{"formula": "K4ZnP2", "sg": "R-3m, rhombohedral", "case": "(0001) face", "xc": "HSE06, with the vacuum from r²SCAN+rVV10", "ionisation energy by HSE06 at the most stable face [eV]": 2.84, "electron affinity by HSE06 [eV]": 1.15}
{"formula": "MgGa2Se4", "sg": "I-42m, tetragonal", "case": "(101) face", "xc": "HSE06, with the vacuum from r²SCAN+rVV10", "ionisation energy by HSE06 at the most stable face [eV]": 6.75, "electron affinity by HSE06 [eV]": 4.46}
{"formula": "NiPdO4", "sg": "P2/c, monoclinic", "case": "(100) face", "xc": "HSE06, with the vacuum from r²SCAN+rVV10", "ionisation energy by HSE06 at the most stable face [eV]": 9.21, "electron affinity by HSE06 [eV]": 6.70}
{"formula": "Zn2SiSe4", "sg": "I-4, tetragonal", "case": "(100) face", "xc": "HSE06, with the vacuum from r²SCAN+rVV10", "ionisation energy by HSE06 at the most stable face [eV]": 6.65, "electron affinity by HSE06 [eV]": 3.83}
{"formula": "GaAlS3", "sg": "R-3m, rhombohedral", "case": "(0001) face", "xc": "HSE06, with the vacuum from r²SCAN+rVV10", "ionisation energy by HSE06 at the most stable face [eV]": 7.98, "electron affinity by HSE06 [eV]": 5.15}
{"formula": "LiNpO4", "sg": "Cmmm, orthorhombic", "case": "(100) face", "xc": "HSE06, with the vacuum from r²SCAN+rVV10", "ionisation energy by HSE06 at the most stable face [eV]": 8.23, "electron affinity by HSE06 [eV]": 5.56}
{"formula": "InOCl", "sg": "Pmmn, orthorhombic", "case": "(001) face", "xc": "HSE06, with the vacuum from r²SCAN+rVV10", "ionisation energy by HSE06 at the most stable face [eV]": 8.73, "electron affinity by HSE06 [eV]": 4.72}
{"formula": "K2LiP", "sg": "P63/mmc", "case": "(0001) surface", "xc": "HSE06, with the vacuum from r²SCAN+rVV10", "ionisation energy by HSE06 at the most stable face [eV]": 1.83, "electron affinity by HSE06 [eV]": 0.47}